{"compound": "ZrTiAs", "space_group": "I4/mmm", "system": "at 10 GPa", "method": "MACE-MPA-0 (machine-learned potential)", "lowest q = 0 optical phonon frequency ν_opt (minus sign if imaginary) [cm^-1]": 125.3}
{"compound": "cubic NiSiP", "space_group": "F4̄3m, No. 216", "method": "GGA-PBEsol", "lowest q = 0 optical phonon frequency ν_opt (minus sign if imaginary) [cm^-1]": 231.6}
{"compound": "Sc2PbTiO6", "space_group": "R3", "system": "+1.2% biaxial strain in the (0001) plane", "method": "GGA-PBEsol", "lowest q = 0 optical phonon frequency ν_opt (minus sign if imaginary) [cm^-1]": 74.87, "average high-frequency dielectric constant": 6.196, "isotropically averaged refractive index n(λ → ∞)": 2.489, "optical anisotropy Δn (n_e − n_o)": -0.100}
{"compound": "monoclinic HgAl₂Se₂Te₂", "space_group": "C2, No. 5", "method": "HSE", "lowest q = 0 optical phonon frequency ν_opt (minus sign if imaginary) [cm^-1]": 38.16}
{"compound": "Zn5Cu4", "space_group": "I4/mmm", "system": "at 8 GPa", "method": "SevenNet-l3i5 (machine-learned potential)", "remark": "doubtful: it relaxed to a cell whose proportions differ from the given one's by over 8%", "lowest q = 0 optical phonon frequency ν_opt (minus sign if imaginary) [cm^-1]": 120.7}
{"compound": "orthorhombic gallium aluminum nitride (Ga₅AlN₆)", "space_group": "Cmmm, No. 65", "system": "under biaxial strain of +2% in the (001) plane", "method": "r²SCAN", "lowest q = 0 optical phonon frequency ν_opt (minus sign if imaginary) [cm^-1]": 128.9, "average high-frequency dielectric constant": 6.973, "isotropically averaged refractive index n(λ → ∞)": 2.641}
{"compound": "Rb2BaSn2Te4", "space_group": "C2/m", "method": "r²SCAN", "lowest q = 0 optical phonon frequency ν_opt (minus sign if imaginary) [cm^-1]": 38.05}
{"compound": "orthorhombic LaYPt₂ intermetallic", "space_group": "Amm2, No. 38", "system": "under biaxial strain of +1.6% in the (001) plane", "method": "HSE", "lowest q = 0 optical phonon frequency ν_opt (minus sign if imaginary) [cm^-1]": 63.13}
{"compound": "hexagonal gold silicide (Au₅Si)", "space_group": "P6̄2m, No. 189", "method": "SevenNet-l3i5 (machine-learned potential)", "remark": "doubtful: it relaxed to a cell whose proportions differ from the given one's by over 8%", "lowest q = 0 optical phonon frequency ν_opt (minus sign if imaginary) [cm^-1]": -91.25}
{"compound": "scheelite lutetium vanadate", "method": "SevenNet-l3i5 (machine-learned potential)", "lowest q = 0 optical phonon frequency ν_opt (minus sign if imaginary) [cm^-1]": 103.4}
{"compound": "trigonal Ti₃Co₂Cu intermetallic", "space_group": "P3̄m1, No. 164", "method": "GGA-PBEsol", "lowest q = 0 optical phonon frequency ν_opt (minus sign if imaginary) [cm^-1]": 64.74}
{"compound": "TiC", "space_group": "P-6m2", "system": "on the lattice of TiN", "method": "HSE", "lowest q = 0 optical phonon frequency ν_opt (minus sign if imaginary) [cm^-1]": 265.7}
{"compound": "tetragonal HfZr₄ intermetallic", "space_group": "I4/m, No. 87", "method": "GGA-PBEsol", "lowest q = 0 optical phonon frequency ν_opt (minus sign if imaginary) [cm^-1]": 94.86, "phonon-limited basal-plane resistivity at 300 K [μΩ-cm]": 39.14, "ρ_c (phonon-limited, 300 K) [μΩ-cm]": 38.56, "λ_e-ph": 1.206, "electronic MFP λ_e (T = 300 K) [nm]": 1.823}
{"compound": "cubic Ta₂CrCo intermetallic", "space_group": "Fm3̄m, No. 225", "system": "in the unit cell of Ta₂CrRu", "method": "MACE-MPA-0 (machine-learned potential)", "lowest q = 0 optical phonon frequency ν_opt (minus sign if imaginary) [cm^-1]": 134.5}
{"compound": "La2Zn2PSbO2", "space_group": "P4mm", "system": "+3% uniaxial strain along [100], other dimensions held", "method": "PET-OMAD-S (machine-learned potential)", "lowest q = 0 optical phonon frequency ν_opt (minus sign if imaginary) [cm^-1]": 34.58}
{"compound": "SrHSI", "space_group": "P63mc", "method": "PET-OMat-S (machine-learned potential)", "lowest q = 0 optical phonon frequency ν_opt (minus sign if imaginary) [cm^-1]": 40.98}
{"compound": "trigonal In₅AlP₄As₂", "space_group": "P3m1, No. 156", "system": "in the unit cell of In₅AlP₄Sb₂", "method": "PET-OMat-S (machine-learned potential)", "lowest q = 0 optical phonon frequency ν_opt (minus sign if imaginary) [cm^-1]": 33.50}
{"compound": "monoclinic Cu₂SiS₃", "method": "r²SCAN", "lowest q = 0 optical phonon frequency ν_opt (minus sign if imaginary) [cm^-1]": 70.13}
{"compound": "cubic rubidium potassium fluoride (RbKF₂)", "space_group": "Fm3̄m, No. 225", "method": "SOGGA", "lowest q = 0 optical phonon frequency ν_opt (minus sign if imaginary) [cm^-1]": 126.1}
{"compound": "rhombohedral Cd₄Zn₄S₅Se₃", "space_group": "R3m, No. 160", "method": "PET-OMAD-S (machine-learned potential)", "lowest q = 0 optical phonon frequency ν_opt (minus sign if imaginary) [cm^-1]": 20.42}
{"compound": "tetragonal CaZnGeS₄", "space_group": "I4̄, No. 82", "method": "GGA-PBEsol", "lowest q = 0 optical phonon frequency ν_opt (minus sign if imaginary) [cm^-1]": 100.9, "average high-frequency dielectric constant": 6.115, "isotropically averaged refractive index n(λ → ∞)": 2.473, "optical anisotropy Δn (n_e − n_o)": -0.121}
{"compound": "tetragonal Ta₃W₂V intermetallic", "space_group": "P4/mmm, No. 123", "method": "GGA-PBEsol", "lowest q = 0 optical phonon frequency ν_opt (minus sign if imaginary) [cm^-1]": 65.25, "phonon-limited basal-plane resistivity at 300 K [μΩ-cm]": 10.37, "ρ_c (phonon-limited, 300 K) [μΩ-cm]": 13.95, "λ_e-ph": 0.566, "electronic MFP λ_e (T = 300 K) [nm]": 5.970}
{"compound": "tetragonal InAlPb₂ intermetallic", "space_group": "P4/mmm, No. 123", "method": "PET-MAD-S 1.6 (machine-learned potential)", "lowest q = 0 optical phonon frequency ν_opt (minus sign if imaginary) [cm^-1]": 25.11}
{"compound": "CaZnSi", "space_group": "I41md", "method": "SevenNet-l3i5 (machine-learned potential)", "lowest q = 0 optical phonon frequency ν_opt (minus sign if imaginary) [cm^-1]": 88.23}
{"compound": "rock-salt InAs", "space_group": "Fm-3m", "system": "-4.5% uniaxial strain along [110], other dimensions held", "method": "r²SCAN", "lowest q = 0 optical phonon frequency ν_opt (minus sign if imaginary) [cm^-1]": 102.0}
{"compound": "tetragonal CsMg₄PAs₂", "space_group": "P4/mmm, No. 123", "system": "pressurized to 4.5 GPa", "method": "MACE-MPA-0 (machine-learned potential)", "lowest q = 0 optical phonon frequency ν_opt (minus sign if imaginary) [cm^-1]": 68.62}
{"compound": "BaMgCu2P2", "space_group": "P-3m1", "method": "HSE12s", "lowest q = 0 optical phonon frequency ν_opt (minus sign if imaginary) [cm^-1]": 80.28}
{"compound": "tetragonal Mo₃Ru₂Cu intermetallic", "space_group": "P4/mmm, No. 123", "method": "GGA-PBEsol", "lowest q = 0 optical phonon frequency ν_opt (minus sign if imaginary) [cm^-1]": 93.57, "phonon-limited basal-plane resistivity at 300 K [μΩ-cm]": 14.60, "ρ_c (phonon-limited, 300 K) [μΩ-cm]": 32.26, "λ_e-ph": 0.814, "electronic MFP λ_e (T = 300 K) [nm]": 3.918}
{"compound": "1T-tantalum(IV) selenide", "space_group": "P3̄m1, No. 164", "system": "-0.8% uniaxial deformation along [112̄0]", "method": "BEEF-vdW", "lowest q = 0 optical phonon frequency ν_opt (minus sign if imaginary) [cm^-1]": 139.2}
{"compound": "hexagonal V₂CPb", "space_group": "P6₃/mmc, No. 194", "system": "in the unit cell of V₂CSn", "method": "r²SCAN", "lowest q = 0 optical phonon frequency ν_opt (minus sign if imaginary) [cm^-1]": 53.52}
{"compound": "rhombohedral Ca₂Mg₃Zn intermetallic", "space_group": "R3̄m, No. 166", "method": "GGA-PBEsol", "lowest q = 0 optical phonon frequency ν_opt (minus sign if imaginary) [cm^-1]": 71.45, "phonon-limited basal-plane resistivity at 300 K [μΩ-cm]": 16.40, "ρ_c (phonon-limited, 300 K) [μΩ-cm]": 15.34, "λ_e-ph": 0.411, "electronic MFP λ_e (T = 300 K) [nm]": 8.348}
{"compound": "rhombohedral COS (carbonyl sulphide)", "space_group": "R3m, No. 160", "system": "pressurized to 3 GPa", "method": "MACE-MPA-0+D3(BJ) (machine-learned potential)", "lowest q = 0 optical phonon frequency ν_opt (minus sign if imaginary) [cm^-1]": 101.8}